HSE06 hybrid DFT gives Sn3Se4 [C2/m] a formation energy of -0.34 eV atom⁻¹.
r2SCAN meta-GGA gives Rb2K3AgO2Te [Pmm2] a maximum distance from K to its first-shell neighbors of 2.776 Å.